Calculated properties

Sb$_{2}$O$_{3}$ in P4$_{2}$/nmc
functional: DFT-PBE
calculated band gap: 1.96 eV
experiment: Sb2O3 (senarmontite, Fd-3m): band gap = 4.2 eV

Li$_{2}$Mn$_{2}$(SO$_{4}$)$_{3}$ in I$\bar{4}$, element: Li
functional: r²SCAN+U
mean binding energy of the Li: 4.38 eV per atom
mean voltage for removing all the Li: 4.38 V
swelling with the Li, against the emptied crystal: 9.4 %
mean voltage of taking out all its Li: 4.38 V

MnGeO3 in C2/m, double counting: following, kelvin: 600
functional: PBEsol+DMFT at 600 K
magnetic ions' share of the states at the poorer edge of the gap by DMFT, taken as 0 if there is no gap or a wide band sets it: 0.0 %

LuCu3S3 in R-3
functional: DFT-r2SCAN
density: 6.46 g/cm³
energy above competing phases: 8 meV/atom
cohesive energy: 4.53 eV/atom
experiment: LuCu3S3 (trigonal, P-3): density = 6.47 g/cm³ (X-ray)

NaTl$_{2}$AlF$_{6}$ in Fm$\bar{3}$m
functional: DFT-HSE06
calculated band gap: 5.60 eV

KCuF$_{4}$ in Immm
functional: DFT-r2SCAN
largest atomic moment: 1.14 μB
magnetisation: 0.00 T
lead of parallel spins over the best other order: -181.2 meV per magnetic atom

AgNiCoF$_{6}$ in Cccm
functional: r²SCAN+U
energy of formation: -1.96 eV per atom

CsCuCl$_{3}$ in P$\bar{3}$
functional: r²SCAN+rVV10
energy of formation: -1.38 eV per atom

Ra$_{2}$SbBr in R$\bar{3}$m
functional: HSEsol
volume: 44.8 Å³ per atom

LiMo$_{2}$O$_{4}$ in P2$_{1}$/c
functional: DFT-r2SCAN
volume: 10.0 Å³ per atom

Na$_{2}$HgSe$_{2}$ in P3m1
functional: r²SCAN+rVV10
shear modulus: 15 GPa
Young's modulus: 39 GPa

RbPaS$_{3}$ in I4/mcm
functional: DFT-r2SCAN
calculated band gap: 1.51 eV

Li$_{2}$MnF$_{4}$ in C2/m, element: Li
functional: r²SCAN+U
mean binding energy of the Li: 4.74 eV per atom
mean voltage for removing all the Li: 4.74 V
swelling with the Li, against the emptied crystal: 28.7 %
energy above rivals with all the Li removed: 43 meV per atom
specific energy as a cathode for Li: 1753 Wh/kg

Be2(BH4)F3 in C2
functional: r²SCAN+rVV10
net moment: 0.00 μB per atom

Th$_{3}$Pt$_{3}$Sb$_{4}$ in R3m
functional: r²SCAN+rVV10
net moment: 0.00 μB per atom

NbMn2Ge2 in I4/mmm
functional: DFT-r2SCAN
calculated band gap: 0.00 eV